uncovered (111) face of copper, Sb atom (bonded to 3 N, and to 2 Cu of the surface) of intact adsorbed Sb(NMe2)3, at a coverage of 1.14/nm² | r2SCAN ΔSCF on r2SCAN+rVV10 geometries (remark: its lab check passed, but had no case like this; its calibration, in a metal, may not carry over) | core-level Sb 3d5/2 binding energy (from the Fermi level, calibrated to one measured line): 527.91 eV